Computed values

We ran r2SCAN on Co3GaSn5 in C2/m and found that its electron occupation of the 5s subshell per tin atom is 1.5, its EF-referenced center of mass of the occupied Sn 5s partial DOS is -7.12 eV, its electron occupation of the 5p subshell per tin atom is 2.5 and its EF-referenced center of mass of the occupied Sn 5p partial DOS is -3.07 eV. When Sc4COS2 in P2/m is calculated with r2SCAN, the G is 94.4 GPa, the elastic modulus is 229 GPa, the Poisson's ratio is 0.21, the mass density is 3.85 g/cm3, the K is 133 GPa and the elastic anisotropy (universal index) is 0.09. We ran r2SCAN on Be2AgBaCl8 in R-3, #148 and found that its nearest-neighbour bond length d(Be–Cl) is 2.02 Å, its nearest-neighbour bond length d(Ag–Cl) is 2.62 Å and its nearest-neighbour bond length d(Ba–Cl) is 3.41 Å. We ran r2SCAN on AuCo4Nb in F-43m, #216 and found that its distance between nearest cobalt atoms is 2.38 Å, its nearest-neighbour bond length d(Co–Au) is 2.80 Å and its nearest-neighbour bond length d(Nb–Co) is 2.80 Å. We ran r2SCAN on Mn2TiB2 in I4/mmm, #139 and found that its DOS at the Fermi level is 0.60 per eV per atom. We ran r2SCAN on GaRuY3 in Fmmm, #69 and found that its bulk elastic modulus is 67 GPa. We ran r2SCAN on AlBa2LiGe2 in Ibam, #72 and found that its nearest-neighbour bond length d(Al–Ge) is 2.66 Å, its nearest-neighbour bond length d(Li–Ge) is 2.80 Å and its nearest-neighbour bond length d(Li–Ba) is 3.34 Å. We ran r2SCAN on Hf2Fe2Al in Immm and found that its electron occupation of the 5d subshell per hafnium atom is 3.1, its EF-referenced center of mass of the occupied Hf 5d partial DOS is -2.15 eV, its electron occupation of the 3d subshell per iron atom is 6.9, its EF-referenced center of mass of the occupied Fe 3d partial DOS is -2.14 eV, its electron occupation of the 3p subshell per aluminum atom is 2.5 and its EF-referenced center of mass of the occupied Al 3p partial DOS is -2.98 eV. We ran r2SCAN+rVV10 on ZnHgSe2 in R3m, #160 and found that its electron DOS mass mde is 0.039 m0, its Nc at 300 K is 1.9e+17 cm⁻³, its gap to the next-higher conduction band is 1.93 eV, its hole effective mass is 0.57 m0, its mdh* is 1.3 m0 and its Nv at 300 K is 3.9e+19 cm⁻³. We ran r2SCAN+U shifted to the HSE06 gap on RuMnLi3O6 in C2, #5 and found that its static refractive index n(0) is 2.36, its optical dielectric constant is 5.57, its refractive index at 589 nm is 2.54, its optical birefringence (λ → ∞) is 0.280, its Δn at 589 nm is 0.347 and its Vd is 8.7. We ran r2SCAN on AlInHf4C2 in P-6m2, #187 and found that its calculated energy band gap is 0.00 eV. When Sc4PtGa3 in Pmm2 is calculated with r2SCAN, the ε″ (interband, 0.5 eV) is 72, the ε″ (interband, 0.75 eV) is 46, the ε″ (interband, 1 eV) is 34, the ε″ (interband, 1.25 eV) is 30, the ε″ (interband, 1.5 eV) is 23 and the ε″ (interband, 2 eV) is 14.